First-principles data

[harmonic transition-state theory on RPBE//rev-vdW-DF2] the reaction Ni(Cp)* + O* → Ni* + cyclo[CH(O)CHCHCHCH]* on Ni(111) (remark: the path may rise further; only an estimate, as no saddle converged): log10 of the forward rate constant in s⁻¹ (200 °C, per site at unit coverages) = -12.1, log10 of the forward rate constant in s⁻¹ (300 °C, per site at unit coverages) = -8.1, log10 of the forward rate constant in s⁻¹ (400 °C, per site at unit coverages) = -5.2, log10 of the backward rate constant in s⁻¹ (300 °C, per site at unit coverages) = 9.2
[harmonic transition-state theory on RPBE//rev-vdW-DF2] reaction Ru(dmbd)(CO)2* → Ru(CO)2* + dmbd* on Ru(0001), dmbd: 2,3-dimethylbutadiene (remark: an earlier saddle may be higher; only an estimate, as no saddle converged): log10 of the forward rate constant in s⁻¹ (200 °C) = 0.5, log10 of the forward rate constant in s⁻¹ (300 °C) = 2.9, log10 of the forward rate constant in s⁻¹ (400 °C) = 4.7, log10 of the backward rate constant in s⁻¹ (300 °C, per site at unit coverages) = 5.8
[harmonic transition-state theory on rev-vdW-DF2] MoO2Br2* + H* → MoO2Br* + HBr* on Si-terminated tetragonal MoSi2(112) (remark: this method missed its lab check on barriers): log10 of the forward rate constant in s⁻¹ (200 °C, per site at unit coverages) = 0.9, log10 of the forward rate constant in s⁻¹ (300 °C, per site at unit coverages) = 3.1, log10 of the forward rate constant in s⁻¹ (400 °C, per site at unit coverages) = 4.7
[harmonic transition-state theory on rev-vdW-DF2] formation of NH2* and HCl* from NH3* and Cl* on the Si-terminated (011) facet of IrSi (unit cell with b < a < c) (remark: this method missed its lab check on barriers): log10 of the forward rate constant in s⁻¹ (200 °C, per site at unit coverages) = 0.5, log10 of the forward rate constant in s⁻¹ (300 °C, per site at unit coverages) = 2.9, log10 of the forward rate constant in s⁻¹ (400 °C, per site at unit coverages) = 4.6, log10 of the backward rate constant in s⁻¹ (300 °C, per site at unit coverages) = 12.4
[harmonic transition-state theory on r²SCAN+rVV10//rev-vdW-DF2] elementary step W(CH3)2* + * → W(CH2)(CH3)* + H* on W(110) (remark: the same calculation in rev-vdW-DF2 missed its lab check on barriers): log10 of the forward rate constant in s⁻¹ (200 °C) = 9.7, log10 of the forward rate constant in s⁻¹ (300 °C) = 10.3, log10 of the forward rate constant in s⁻¹ (400 °C) = 10.8, log10 of the backward rate constant in s⁻¹ (300 °C, per site at unit coverages) = 6.4
[harmonic transition-state theory on optB88-vdW//rev-vdW-DF2] the reaction CH3CH* → CH3* + CH* on Ni/Si-terminated NiSi(111) (remark: the same calculation in rev-vdW-DF2 missed its lab check on barriers): log10 of the forward rate constant in s⁻¹ (200 °C) = -7.8, log10 of the forward rate constant in s⁻¹ (300 °C) = -4.2, log10 of the forward rate constant in s⁻¹ (400 °C) = -1.6, log10 of the backward rate constant in s⁻¹ (300 °C, per site at unit coverages) = -9.1
[harmonic transition-state theory on rev-vdW-DF2] surface reaction MoH2(ads) + H(ads) → MoH(ads) + H2(ads) on Mo/N-terminated β-Mo2N(001) (remark: this method missed its lab check on barriers): log10 of the forward rate constant in s⁻¹ (200 °C, per site at unit coverages) = 3.1, log10 of the forward rate constant in s⁻¹ (300 °C, per site at unit coverages) = 5.0, log10 of the forward rate constant in s⁻¹ (400 °C, per site at unit coverages) = 6.2, log10 of the backward rate constant in s⁻¹ (300 °C, per site at unit coverages) = 12.8
[harmonic transition-state theory on rev-vdW-DF2] elementary step MoO2F* + * → MoOF* + O* on Mo(111) (remark: this method missed its lab check on barriers): log10 of the forward rate constant in s⁻¹ (200 °C) = 2.9, log10 of the forward rate constant in s⁻¹ (300 °C) = 4.7, log10 of the forward rate constant in s⁻¹ (400 °C) = 6.0, log10 of the backward rate constant in s⁻¹ (300 °C, per site at unit coverages) = 8.0
[harmonic transition-state theory on r²SCAN+rVV10//rev-vdW-DF2] surface step [AlH2(acac)]_ads → [AlH2]_ads + [acac]_ads on the Al/Rh-terminated (110) facet of RhAl, acac: acetylacetonate (remark: the same calculation in rev-vdW-DF2 missed its lab check on barriers; the barrier may be too low, as DFT didn't follow the whole path): log10 of the forward rate constant in s⁻¹ (200 °C) = -27.9, log10 of the forward rate constant in s⁻¹ (300 °C) = -20.7, log10 of the forward rate constant in s⁻¹ (400 °C) = -15.6, log10 of the backward rate constant in s⁻¹ (300 °C, per site at unit coverages) = -5.7, log10 of the reaction probability per collision from the gas (300 °C) = -6.4
[harmonic transition-state theory on r²SCAN+rVV10//rev-vdW-DF2] elementary step *AlH2(Me-amd) → *AlH2 + *Me-amd on the Al/Co termination of CoAl(110), Me-amd: N,N'-dimethylacetamidinate (remark: the same calculation in rev-vdW-DF2 missed its lab check on barriers; the path may rise further; a much lower path may exist; only an estimate, as no saddle converged; the slab's lower magnetic state isn't used): log10 of the forward rate constant in s⁻¹ (200 °C) = -4.7, log10 of the forward rate constant in s⁻¹ (300 °C) = -2.2, log10 of the forward rate constant in s⁻¹ (400 °C) = -0.5, log10 of the backward rate constant in s⁻¹ (300 °C, per site at unit coverages) = 6.5, log10 of the reaction probability per collision from the gas (300 °C) = 0.0
[harmonic transition-state theory on RPBE//rev-vdW-DF2] reaction Rh(MeCp)* + H* → Rh* + MeCpH* on Rh(211), MeCpH: 1-methylcyclopentadiene (remark: the saddle is only one stage's, and another may be higher; the barrier may be too low, as DFT didn't follow the whole path; DFT didn't follow the whole path): log10 of the forward rate constant in s⁻¹ (200 °C, per site at unit coverages) = -6.1, log10 of the forward rate constant in s⁻¹ (300 °C, per site at unit coverages) = -2.9, log10 of the forward rate constant in s⁻¹ (400 °C, per site at unit coverages) = -0.7, log10 of the backward rate constant in s⁻¹ (300 °C, per site at unit coverages) = 1.0
[harmonic transition-state theory on r²SCAN+rVV10//rev-vdW-DF2] the reaction Ir(hfac)(CO)2* + O* → Ir(CF3C(O)CC(CF3)O)(CO)2* + OH* on Ir(111), hfac: hexafluoroacetylacetonate (remark: the same calculation in rev-vdW-DF2 missed its lab check on barriers): log10 of the forward rate constant in s⁻¹ (200 °C, per site at unit coverages) = -3.0, log10 of the forward rate constant in s⁻¹ (300 °C, per site at unit coverages) = -0.1, log10 of the forward rate constant in s⁻¹ (400 °C, per site at unit coverages) = 1.9, log10 of the backward rate constant in s⁻¹ (300 °C, per site at unit coverages) = 0.6
[harmonic transition-state theory on optB88-vdW//rev-vdW-DF2] dissociation of adsorbed CH3NH to adsorbed CH2NH and H on Sc/Si-terminated ScSi(010) (unit cell with c < a < b) (remark: the same calculation in rev-vdW-DF2 missed its lab check on barriers): log10 of the forward rate constant in s⁻¹ (200 °C) = 0.8, log10 of the forward rate constant in s⁻¹ (300 °C) = 2.9, log10 of the forward rate constant in s⁻¹ (400 °C) = 4.4, log10 of the backward rate constant in s⁻¹ (300 °C, per site at unit coverages) = 6.5
[harmonic transition-state theory on r²SCAN+rVV10//rev-vdW-DF2] reaction Al(CH3)* → Al* + CH3* on Al-terminated RuAl(100) (remark: the same calculation in rev-vdW-DF2 missed its lab check on barriers): log10 of the forward rate constant in s⁻¹ (200 °C) = 8.4, log10 of the forward rate constant in s⁻¹ (300 °C) = 9.1, log10 of the forward rate constant in s⁻¹ (400 °C) = 9.6, log10 of the backward rate constant in s⁻¹ (300 °C, per site at unit coverages) = 8.4
[harmonic transition-state theory on r²SCAN+rVV10//rev-vdW-DF2] fragmentation of adsorbed Al(C2H5)3I into Al(C2H5)2I and C2H5 adspecies on Al-terminated Al3Ti(110) (remark: the same calculation in rev-vdW-DF2 missed its lab check on barriers; the saddle is mainly another motion than the bond's breaking): log10 of the forward rate constant in s⁻¹ (200 °C) = 8.4, log10 of the forward rate constant in s⁻¹ (300 °C) = 9.2, log10 of the forward rate constant in s⁻¹ (400 °C) = 9.8, log10 of the backward rate constant in s⁻¹ (300 °C, per site at unit coverages) = 6.2
[harmonic transition-state theory on RPBE//rev-vdW-DF2] decomposition SiCl3F* → SiCl3* + F* over Ni-terminated δ-Ni2Si(100), indexed with b < a < c (remark: only an estimate, as no saddle converged; the reactant is unbound in this method, so this means little): log10 of the forward rate constant in s⁻¹ (200 °C) = 2.7, log10 of the forward rate constant in s⁻¹ (300 °C) = 4.5, log10 of the forward rate constant in s⁻¹ (400 °C) = 5.8